Hf single atom on free-standing 1L h-BN with a four-atom vacancy cluster (one N plus three neighbours) whose 6 rim atoms are substituted by O, at the transition state for passing through by r²SCAN+rVV10 -> perpendicular distance from the mid-plane of the sheet 0.02 Å, net atomic charge of Hf from Bader analysis 0.74 e, Hirshfeld-partitioned spin magnetization on Hf 1.95 Bohr magnetons, total spin moment M<sub>tot</sub> 2 Bohr magnetons, minimum Hf–O distance 2.40 Å, minimum Hf–B distance 2.79 Å
clean tungsten (110) surface, reaction C5H5* → C5H4* + H* (ligand's decomposition on a metal; following CpH → C5H5* + H), 1.13 nm² cell by r²SCAN+rVV10 (remark: not checked against measurements) -> reaction energy ΔE -0.11 eV, reaction energy for forming the product at the most favourable site found -0.39 eV
hydroxylated anatase TiO<sub>2</sub>(001) slab with 4.7 terminally bound OH per nm² of surface, C atom (in C2H3O2; bonded to 3 H and C) of the adsorbed product of the step OH* + AcOH → OAc* + H2O, coverage 0.78 per nm² by HSE06 ΔSCF on r²SCAN+rVV10 geometries (remark: not checked against measurements; the real surface's full reconstruction is left out; the product may have lower forms) -> C 1s core-electron binding energy shift (ΔCEBE) relative to C bound to 3 H and C in an isolated AcOH molecule -1.06 eV
hydroxylated wurtzite ZnO(0001), with 5.6 bridging OH per nm², surface O atom (bonded to H and Zn, and to Zn of the adsorbate; 0.6 Å above the adsorbate-free surface's top heavy atom) beside the adsorbed product of the step O-ZnEt* + N2O → O-Zn(OEt)* + N2 (earlier: ZnEt2 binds at O-H and loses Et as C2H6), coverage 0.92 per nm² by r²SCAN on r²SCAN+rVV10 geometries (remark: the slab has an unscreened polarization field; the product may have lower forms) -> Bader charge on O in the ground state -1.29 e, Bader charge of O with the core hole (hole charge included) -0.79 e
amorphous H<sub>12</sub>Si<sub>108</sub> (a-Si:H, 10 at.% H), one Xe atom by r²SCAN on r²SCAN+rVV10 geometries (remark: not checked against measurements; a learned potential made the glass; in some cells what the saddle joins is unconfirmed, or the barrier is only a lower bound for its path, or another electronic state may be lower, or a lower path may be missing, or one of the path's saddles is unconfirmed, so the barrier may be too low) -> median permeation activation energy E<sub>P</sub> (5 cells, maximum along the most favorable pathway through the glass, measured from the free gas) 6.58 eV, diffusion energy barrier ΔE<sub>diff</sub> (top of the easiest pathway through the glass, with the lowest-energy site as zero), median value for 5 cells 5.89 eV
reaction SiH<sub>3</sub>CH<sub>3</sub>* → CH<sub>3</sub>* + SiH<sub>3</sub>* on Si-terminated NbSi<sub>2</sub>(10-12) precovered with 3.9 N(CH<sub>3</sub>)<sub>2</sub> per nm², 1.53 nm² cell by harmonic transition-state theory on optB88-vdW//rev-vdW-DF2 (remark: the same calculation in rev-vdW-DF2 missed its lab check on clean surfaces' barriers; the surface itself rearranges; the layer rearranges into a higher form than its reference, and a lower one may exist) -> base-10 logarithm of the per-site reverse rate constant in s⁻¹ at 300 °C and unit coverages -7.3, log10(reaction probability per collision from the gas) at 300 °C, site blocking by the layer ignored -21.9
α-Al<sub>2</sub>O<sub>3</sub>, La–Ca defect pair (LaAl–CaAl), in its lowest form at each charge by hybrid DFT (HSE06) (remark: not checked against measurements) -> transition level ε(−1/0) measured from the VBM 1.55 eV, pressure coefficient of ε(0/-1) − E<sub>V</sub> 6 meV/GPa, pressure coefficient of E<sub>C</sub> − ε(0/-1) 45 meV/GPa
Mo(110) covered by a half-monolayer O adlayer in threefold hollows, (2×1) periodicity, one impact of a neutral 25 eV Xe atom, incident along the normal, on a line that passes 0.97 Å from Mo 0.1 Å below the top and 1.70 Å from Mo at the top, slab at 0 K, at the moment of the greatest force on the projectile by RPBE on r²SCAN geometries (remark: not checked against measurements; one trajectory, not a mean) -> potential energy change ΔE<sub>pot</sub> from the resting slab and far-off projectile 11.82 eV
adsorbate-free Si<sub>0.5</sub>Ge<sub>0.5</sub>(001)-(2×1) with its in-plane lattice constrained to that of Si (−2.0%), reaction Se (adatom) + Si (top layer) → Se (top layer) + Si (adatom) (an adatom's exchange into the top layer), 2.36 nm² cell by transition-state theory on HSE06-D3(BJ)//r²SCAN+rVV10 (remark: not checked against measurements; one random arrangement of the alloy) -> log10[k(400 °C)/s⁻¹] 0.3, log10[k(600 °C)/s⁻¹] 3.2, log10[k(800 °C)/s⁻¹] 5.0, log10[k(1000 °C)/s⁻¹] 6.3
cubic RuSi (No. 221), migration of the Zn interstitial by optB86b-vdW on r²SCAN geometries (remark: not checked against measurements) -> activation energy for migration in three dimensions 0.78 eV, transition-state solution energy of Zn, highest saddle, vs. elemental bulk Zn 6.93 eV
free-standing rutile (P42/mnm) SnO<sub>2</sub>(001) slab with 10 cation layers, with 1 HF taken up on each face per 23 Å² cell by one-shot HSE06 on r²SCAN+rVV10 orbitals and geometries (remark: not checked against measurements) -> surface energy γ (mean of both faces, relative to the crystal and free HF at 0 K) 0.54 J m⁻², relative energy (bulk P42/mnm rutile plus free HF at 0 K taken as zero) 152.6 meV per cation, adsorption energy per HF relative to the bare film (negative if favorable) -2.120 eV
B_Ge at a Ge dangling bond with two Ge and one O back-bonds near the Ge(001)/GeO<sub>2</sub> interface, 0.8 Å into the Ge from interface 1 by HISS (remark: one site in one model; not checked against measurements) -> passivation reaction energy (negative if exothermic) exchanging atoms with α-rhombohedral B and Ge (Fermi level at mid-gap of Ge) -0.81 eV
HCl-induced Ge–N bond rupture in the oxidized germanium nitride surface model GeF<sub>3</sub>-NH<sub>2</sub> under aqueous conditions, 3 further explicit waters, etchant at 1 mol/L, its parts already together, associative path by ωB97M-V/C-PCM//B3LYP-D4 (remark: this method missed its lab check) -> G<sub>rel</sub> of the product complex (25 °C, reference: infinitely separated reactants) -93.3 kJ mol⁻¹
the gas-phase dissociative electron attachment e⁻ + Y(vinyl)3 → Y(vinyl)2 + C2H3⁻ by B2GP-PLYP-D3(BJ)//ωB97X-D3(BJ) (remark: not checked against measurements) -> thermochemical threshold E<sub>th</sub>(0 K) 2.91 eV
a-InZnO (In:Zn = 1:5), O atom (bonded to 2 In and 1 Zn; 3.03 Å from the defect) at an O vacancy (charge 0; the missing O was bonded to 2 In and 2 Zn; nearest metals In at 1.2 Å, Zn at 2.0 Å, In at 2.5 Å, Zn at 2.7 Å and Zn at 3.6 Å) by LAK on r²SCAN geometries (remark: such values missed their lab check; a learned potential made the glass) -> electric quadrupole coupling constant C_Q of the O-17 nucleus 4.10 MHz
a-InZnO (In:Zn = 5:1), In atom (bonded to 5 O at 2.09 to 2.24 Å), defect-free, quenched sample 7 by DFT (r2SCAN) (remark: such values missed their lab check, which had only other elements; a learned potential made the glass) -> quadrupole coupling constant C_Q of ¹¹⁵In -153 MHz, asymmetry η<sub>Q</sub> of the quadrupole coupling tensor 0.66
reaction of adsorbed HI with adsorbed F to give adsorbed HF and adsorbed I on Ru(0001) pre-covered with 11.8 F atoms per nm², 1.02 nm² cell by rev-vdW-DF2 (remark: this method missed its lab check on clean surfaces' barriers; an adsorbed state may be short-lived; the barrier may be far too high, as the top wasn't joined to the reactant; a lower path, on which other bonds change too, may exist; no saddle, as the path falls straight to the products) -> maximum energy along the proposed path relative to the separately adsorbed products 2.41 eV
amorphous oxide with a metal composition of In:Ga:Zn = 1:1:4, O atom (bonded to 4 Zn; 3.55 Å from the defect) at an O vacancy (charge +2; the missing O was bonded to 1 Ga and 2 Zn; nearest metals Zn at 2.1 Å, Zn at 2.3 Å, Ga at 2.9 Å, Zn at 3.1 Å and Zn at 3.2 Å) by HSE06 on r²SCAN geometries (remark: such values missed their lab check; a learned potential made the glass) -> electric quadrupole coupling constant C_Q of the O-17 nucleus 1.20 MHz
amorphous oxide with a metal composition of In:Ga:Zn = 2:1:3, O atom (bonded to 1 In, 1 Ga and 2 Zn; 2.65 Å from the defect) at an O vacancy with one H 3.6 Å away (charge -1; as H on metal; the missing O was bonded to 1 In, 2 Ga and 1 Zn; the metals nearest to the vacant site are Ga at 1.3 Å, In at 1.7 Å, Zn at 2.7 Å, Ga at 3.1 Å and Zn at 3.3 Å) by DFT (r2SCAN) (remark: such values missed their lab check; a learned potential made the glass; metals trap two of the electrons, and in HSE06 such forms are almost never as stable as charge +1; the sign means little, as η is near 1) -> electric quadrupole coupling constant C_Q of the O-17 nucleus -3.19 MHz, asymmetry η<sub>Q</sub> of the quadrupole coupling tensor 0.93
α-quartz SiO2 (P3221), Al on Si's site next to interstitial F, net spin 0 μB at charge 0 and 1 μB at charge -1 by DD-r²SCAN (remark: the same atoms are lower as another defect; a lower electronic state was found; such values missed their lab check) -> lattice relaxation energy in charge state 0, starting from the relaxed structure of charge state -1 4.04 eV, lattice relaxation energy in charge state -1, starting from the relaxed structure of charge state 0 5.48 eV
monoclinic ZrO<sub>2</sub> (No. 14), N–F defect pair (NO–FO), charge +1, spin 1/2, on the O site with 3 Zr at a mean 2.09 Å and the O site with 3 Zr at a mean 2.09 Å, about C1 symmetry, nucleus: Zr with 5 O at 2.05 to 2.22 Å, 1 N at 2.13 Å and 1 F at 2.35 Å, 2.13 Å from the atom with the most spin by PBEsol on HSE06 geometries (remark: this charge is never the stable one; the isotropic part lacks core polarization) -> anisotropic component (A∥ − A<sub>iso</sub>)/2 of the ⁹¹Zr hyperfine tensor -0.65 MHz
Ga<sub>2</sub>O<sub>3</sub> in the amorphous state, O atom (bonded to 2 Ga; to 3 Ga without the defect; 2.88 Å from the defect) at an O vacancy holding one H (charge -1; as H on metal; the missing O was bonded to 3 Ga; nearest metals Ga at 1.5 Å, Ga at 1.8 Å, Ga at 2.2 Å, Ga at 3.3 Å and Ga at 3.4 Å) by DFT (r2SCAN) (remark: such values missed their lab check; a learned potential made the glass; metals trap two of the electrons) -> electric quadrupole coupling constant C_Q of the O-17 nucleus 5.76 MHz, asymmetry η<sub>Q</sub> of the quadrupole coupling tensor 0.59
N replacing O near the interface of an amorphous HfO<sub>2</sub> layer on amorphous In<sub>3</sub>GaZn<sub>2</sub>O<sub>8</sub>, 0.5 Å into the amorphous HfO2 from interface 1, at a site bonded to 2 Hf + 1 In + 1 Zn by hybrid DFT (HSE06) (remark: one site in one model; a metastable level; this method missed its lab check) -> (0/-1) charge transition level above the VBM of amorphous In<sub>3</sub>GaZn<sub>2</sub>O<sub>8</sub> 0.83 eV, CTL (0/-1) depth below the a-In<sub>3</sub>GaZn<sub>2</sub>O<sub>8</sub> CBM 1.43 eV, (0/-1) charge transition level above the VBM of amorphous HfO<sub>2</sub> 1.25 eV, CTL (0/-1) depth below the a-HfO<sub>2</sub> CBM 4.30 eV
amorphous In-Ga-Zn oxide (In:Ga:Zn = 4:1:1), O atom (neighbours In at 2.03 Å (which has 4 O), Zn at 2.05 Å (5 O), In at 2.09 Å (4 O); 2.8 Å from the defect) at an O vacancy holding one H (charge +1; as H on metal; the missing O was bonded to 4 In; nearest metals In at 2.1 Å, In at 2.3 Å, In at 2.5 Å, In at 2.6 Å and Ga at 3.3 Å) by DFT (r2SCAN) (remark: such values missed their lab check; a learned potential made the glass) -> electric quadrupole coupling constant C_Q of the O-17 nucleus 5.96 MHz, asymmetry η<sub>Q</sub> of the quadrupole coupling tensor 0.46
gaseous SiClI3 by ωB97X-D3(BJ) -> electric dipole magnitude 0.44 D
Zn replacing Al near the interface of an amorphous Al<sub>2</sub>O<sub>3</sub> layer on amorphous In<sub>3</sub>GaZn<sub>2</sub>O<sub>8</sub>, 0.3 Å into the amorphous In3GaZn2O8 from interface 1, at a site bonded to 5 O by DFT (r2SCAN) (remark: one site in one model; a metastable level in HSE06; the glass itself may hold the carrier; the same calculation in HSE06 missed its lab check) -> (0/-1) charge transition level above the VBM of amorphous In<sub>3</sub>GaZn<sub>2</sub>O<sub>8</sub> 0.25 eV
a-GaZnO (Ga:Zn = 2:1), O atom (neighbours Ga at 1.79 Å (which has 4 O), Ga at 1.95 Å (4 O), Zn at 1.99 Å (4 O); 2.53 Å from the defect) at an O vacancy holding one H (charge -1; as H on metal; the missing O was bonded to 3 Ga; nearest metals Ga at 1.5 Å, Ga at 2.0 Å, Zn at 2.7 Å, Ga at 2.8 Å and Zn at 3.4 Å) by HSE06 ΔSCF on r²SCAN geometries (remark: not checked against measurements; a learned potential made the glass; metals trap two of the electrons; without the cell's charged background, about 0.2 eV higher per unit of positive charge) -> O 1s BE shift vs. mean O BE of the defect-free film -0.76 eV
dissociation of adsorbed AlH(CH<sub>3</sub>)<sub>2</sub> into Al(CH<sub>3</sub>)<sub>2</sub>* and H* on Al-terminated RuAl(100) bearing 6.5 CH<sub>3</sub> per nm², 1.07 nm² cell by RPBE//rev-vdW-DF2 (remark: this method puts whole depositions too far uphill; the layer rearranges into a higher form than its reference, and a lower one may exist; an adsorbed state may be short-lived) -> ΔE of reaction with adsorbates at infinite separation 0.56 eV
reaction Ir(acac)3(g) + 9 H2O(g) → Ir(s) + 15 CO(g) + 39/2 H2(g), acac: acetylacetonate by optB88-vdW//rev-vdW-DF2 (remark: this method missed its lab check, putting depositions too far uphill) -> ΔE<sub>elec</sub> of reaction 22.80 eV, Gibbs free energy change at 200 °C for gaseous reactants and products each at 1 bar 2.11 eV, Gibbs free energy change at 300 °C for gaseous reactants and products each at 1 bar -1.23 eV, Gibbs free energy change at 400 °C for gaseous reactants and products each at 1 bar -4.61 eV
reaction TaI5(g) + 3/2 [AlI3]2(g) + 7 H2(g) → Al3Ta(s) + 14 HI(g) by optB88-vdW//rev-vdW-DF2 (remark: this method missed its lab check, putting depositions too far uphill) -> ΔE<sub>elec</sub> of reaction 12.84 eV, Gibbs free energy change at 200 °C for gaseous reactants and products each at 1 bar 9.17 eV, Gibbs free energy change at 300 °C for gaseous reactants and products each at 1 bar 8.51 eV, Gibbs free energy change at 400 °C for gaseous reactants and products each at 1 bar 7.85 eV
wurtzite GaN (P63mc), Ir on Ga's site, charge -1, spin 3/2, about C3v symmetry, nucleus: Ir with 4 N at 2.11 to 2.14 Å, part of the defect and with the most spin by DD-PBE0 on HSE06 geometries -> net unpaired spin inside the atomic Voronoi polyhedron 1.967 electrons
reactant adduct in the vapor-phase ligand-exchange step Al(CH<sub>3</sub>)<sub>2</sub>Cl + SiH(CH<sub>3</sub>)<sub>3</sub> → AlH(CH<sub>3</sub>)<sub>2</sub> + SiCl(CH<sub>3</sub>)<sub>3</sub>, singlet by ωB97X-D3(BJ) -> Si–Cl distance (bond formed in the reaction) 3.62 Å, Mayer bond order of the Si–Cl bond formed in the reaction 0.03